1. (015) orthorhombic Tc4FeAl5 surface (Pmmm): DFT-r2SCAN work function Φ 4.43 eV
2. monoclinic Sc5Bi4Se (C2/m): DFT-r2SCAN volume per atom 25.7 Å^3/atom
3. B3 BeSe: strained cells' levels (r2SCAN, without spin-orbit coupling) deformation potential constant for holes 2.2 eV
4. hexagonal ZrAgZn (P6_3/mmc): DFT-r2SCAN crystallographic density Dx 8.31 g/cm³, decomposition energy (negative if stable) 41 meV per atom, cohesive energy of the solid 3.53 eV/atom, DOS at the Fermi level 0.46 per eV per atom